* amorphous phase of InGaZnO₄ (3 K/ps quench), Ga atom (bonded to 4 O and 1 H; to 4 O without the defect; 1.78 Å from the defect) at interstitial H (charge -1; as H on metal; nearest metals Zn at 1.7 Å, Ga at 1.8 Å, Ga at 3.0 Å, Zn at 3.3 Å and Ga at 3.3 Å): HSE06 on r2SCAN geometries (remark: such values missed their lab check; a learned potential made the glass; usually not the lowest form at this charge; includes a lasting rearrangement of the glass; the sign means little, as η is near 1) nuclear quadrupole coupling constant C_Q of ⁷¹Ga -13.5 MHz
* amorphous 1:2:1 indium-gallium-zinc oxide, Ga atom (bonded to 4 O; 3.93 Å from the defect) at an O vacancy (charge +2; the missing O was bonded to 3 In; nearest metals In at 2.3 Å, In at 2.5 Å, In at 2.7 Å, Ga at 3.3 Å and Ga at 3.9 Å): LAK on r2SCAN geometries (remark: such values missed their lab check; a learned potential made the glass; the sign means little, as η is near 1) nuclear quadrupole coupling constant C_Q of ⁷¹Ga 14.8 MHz
* amorphous In-Ga-Zn oxide (In:Ga:Zn = 2:2:1), Ga atom (bonded to 4 O; 3.48 Å from the defect) at interstitial H (charge -1; as H on metal; nearest metals Ga at 1.6 Å, In at 2.7 Å, Zn at 2.8 Å, In at 3.1 Å and Ga at 3.5 Å): LAK on r2SCAN geometries (remark: such values missed their lab check; a learned potential made the glass; usually not the lowest form at this charge; includes a lasting rearrangement of the glass) nuclear quadrupole coupling constant C_Q of ⁷¹Ga 21.3 MHz
* amorphous indium-gallium oxide (1:2 In:Ga), Ga atom (bonded to 5 O; 3.69 Å from the defect) at an O vacancy holding one H (charge +1; as H on metal; the missing O was bonded to 1 In and 2 Ga; nearest metals Ga at 1.9 Å, Ga at 2.0 Å, In at 2.3 Å, In at 3.3 Å and Ga at 3.5 Å): LAK on r2SCAN geometries (remark: such values missed their lab check; a learned potential made the glass) nuclear quadrupole coupling constant C_Q of ⁷¹Ga 21.2 MHz